Calculated properties

Within r²SCAN, an ordered alloy with B on 1 of 32 Si sites in Si (space group Fd-3m) (neutral Si31B cell of symmetry I-43m, in shear on (111) along [11-2], other stresses relaxed) is found to have a length of the most stretched Si–Si bond at 0% shear strain of 2.371 Å, a length of the most stretched Si–Si bond at 1.4% shear strain of 2.372 Å, a length of the most stretched Si–Si bond at 3.5% shear strain of 2.376 Å, a length of the most stretched Si–Si bond at 7% shear strain of 2.384 Å, a length of the most stretched Si–Si bond at 10.5% shear strain of 2.393 Å and a length of the most stretched Si–Si bond at 14% shear strain of 2.405 Å.